Task: estimate the HSE06 result for Mg<sub>2</sub>PdO<sub>4</sub> (Cmmm).
Answer: formation energy -1.8 eV atom⁻¹